DFT results

Nb2Ge (space group No. 164) / DFT (PBE) / DOS within ~0.2 eV of E_F: 0.571 states/eV per atom / average band velocity magnitude at E_F: 5.029 10⁵ m/s
CdGeAs4P2 (space group No. 187) / r2SCAN+rVV10 / DOS within ~0.2 eV of E_F: 0.381 states/eV per atom
Zn4As2S (space group No. 156) / DFT (PBEsol) / DOS within ~0.2 eV of E_F: 0.096 states/eV per atom
Ni2Cu2N (space group No. 123), -0.8% uniaxial strain along [110] / r2SCAN+rVV10 (remark: doubtful) / DOS within ~0.2 eV of E_F: 0.412 states/eV per atom / spin polarization near E_F: -42.19 %
vanadium disulfide, sheet, -1.5% uniaxial strain along a shortest lattice vector / DFT (PBEsol) / DOS within ~0.2 eV of E_F: 0.581 states/eV per atom / spin polarization near E_F: -7.64 % / maximum local spin moment: 0.659 μB / E_strained − E_unstrained: 2.221 meV/atom / in-plane uniaxial stress (+ tensile, − compressive): -1.498 N/m
Ta3SnS8, sheet / optB86b-vdW (remark: doubtful) / DOS within ~0.2 eV of E_F: 0.456 states/eV per atom
Ti2TaPd3Ge3 (space group No. 38) / DFT (PBE) / DOS within ~0.2 eV of E_F: 0.518 states/eV per atom
In3NPAs (space group No. 156) / DFT (PBEsol) / DOS within ~0.2 eV of E_F: 0.123 states/eV per atom